formula & symmetry & case & functional & cutoff frequency for 50% of the phonon heat transport [cm⁻¹] & cutoff frequency for 90% of the phonon heat transport [cm⁻¹] \\
\hline
CrRh3 & Pm-3m & at 600 K & r2SCAN & 124 & 182 \\
PdIr$_{2}$F$_{9}$ & P321 & calculated at 300 K & r2SCAN & 36 & 79 \\
Mg$_{3}$MnTe$_{4}$ & P$\bar{4}$m2 & calculated at 300 K & r2SCAN+rVV10 & 29 & 66 \\
Mg$_{2}$SeS & P$\bar{4}$m2 & calculated at 300 K & r2SCAN & 59 & 129 \\
Ba$_{2}$FeUO$_{6}$ & Fm$\bar{3}$m & calculated at 600 K & r2SCAN+U & 78 & 320 \\
monoclinic copper difluoride & - & calculated at 300 K & r2SCAN & 83 & 271 \\
La3MgAlS7 & P63 & at 300 K & r2SCAN & 37 & 124 \\
CaAl$_{2}$SiO$_{6}$ & Cc & calculated at 300 K & r2SCAN & 93 & 269 \\
Cs5Nb2S4Br9 & Immm & at 300 K & r2SCAN+rVV10 & 22 & 54 \\
AlCl3 & C2/m & for T = 300 K & r2SCAN+rVV10 & 63 & 171 \\
ReTeS & F-43m & at 600 K & r2SCAN & 50 & 97 \\
Ba$_{3}$Al$_{2}$F$_{12}$ & Pnnm & calculated at 300 K & r2SCAN & 41 & 286 \\
UPa3Cs4S12 & Im-3m, No. 229 & for T = 600 K & r2SCAN+rVV10 & 56 & 123 \\
Ru$_{7}$IrO$_{16}$ & Immm & calculated at 600 K & r2SCAN & 90 & 219 \\
BaAl$_{4}$Se$_{7}$ & Pc & calculated at 300 K & r2SCAN+rVV10 & 79 & 324 \\
magnesium dititanate (MgTi$_{2}$O$_{5}$) & C2/c & calculated at 300 K & r2SCAN & 92 & 262 \\